Calculated properties

r2SCAN meta-GGA predicts that intermetallic Ti₆Fe₅Ir [Cmmm, No. 65] has a plasma frequency of 3.86 eV, a rms Fermi velocity of 4.15 ×10⁵ m/s, a resistivity times mean free path of 14.8 ×10⁻¹⁶ Ω m², a lowest plasma frequency of 3.76 eV, a highest plasma frequency of 3.99 eV and a resistivity times mean free path along best axis of 14.0 ×10⁻¹⁶ Ω m².
r2SCAN meta-GGA gives AcPd4H6 [P1] a plasma frequency of 3.15 eV, a rms Fermi velocity of 6.10 ×10⁵ m/s, a resistivity times mean free path of 31.2 ×10⁻¹⁶ Ω m², a lowest plasma frequency of 2.66 eV, a highest plasma frequency of 3.60 eV and a resistivity times mean free path along best axis of 23.7 ×10⁻¹⁶ Ω m².
r2SCAN meta-GGA gives Ba2Cu7Al12 [P-6] a plasma frequency of 3.77 eV, a rms Fermi velocity of 5.45 ×10⁵ m/s, a resistivity times mean free path of 19.8 ×10⁻¹⁶ Ω m², a lowest plasma frequency of 2.94 eV, a highest plasma frequency of 5.04 eV and a resistivity times mean free path along best axis of 11.6 ×10⁻¹⁶ Ω m².
r2SCAN meta-GGA predicts that intermetallic Hf₂IrPt [Cmcm, No. 63] has a plasma frequency of 3.92 eV, a rms Fermi velocity of 4.68 ×10⁵ m/s, a resistivity times mean free path of 16.5 ×10⁻¹⁶ Ω m², a lowest plasma frequency of 1.86 eV, a highest plasma frequency of 5.76 eV and a resistivity times mean free path along best axis of 7.87 ×10⁻¹⁶ Ω m².
r2SCAN meta-GGA predicts that LaSc3Ga4 [Pmma] has a plasma frequency of 3.09 eV, a rms Fermi velocity of 3.55 ×10⁵ m/s, a resistivity times mean free path of 22.0 ×10⁻¹⁶ Ω m², a lowest plasma frequency of 2.95 eV, a highest plasma frequency of 3.20 eV and a resistivity times mean free path along best axis of 20.1 ×10⁻¹⁶ Ω m².
r2SCAN meta-GGA predicts that CaNb2Ru3 [P4/mmm] has a plasma frequency of 2.34 eV, a rms Fermi velocity of 3.34 ×10⁵ m/s, a resistivity times mean free path of 34.3 ×10⁻¹⁶ Ω m², a lowest plasma frequency of 2.29 eV, a highest plasma frequency of 2.43 eV and a resistivity times mean free path along best axis of 34.1 ×10⁻¹⁶ Ω m².
r2SCAN meta-GGA predicts that intermetallic LaRuGa₅ [P4/mmm, No. 123] has a plasma frequency of 4.62 eV, a rms Fermi velocity of 6.93 ×10⁵ m/s, a resistivity times mean free path of 16.4 ×10⁻¹⁶ Ω m², a lowest plasma frequency of 4.14 eV, a highest plasma frequency of 4.85 eV and a resistivity times mean free path along best axis of 14.8 ×10⁻¹⁶ Ω m².
r2SCAN meta-GGA predicts that intermetallic NiCuGaAl [F-43m, No. 216] has a plasma frequency of 7.47 eV, a rms Fermi velocity of 10.9 ×10⁵ m/s and a resistivity times mean free path of 9.60 ×10⁻¹⁶ Ω m².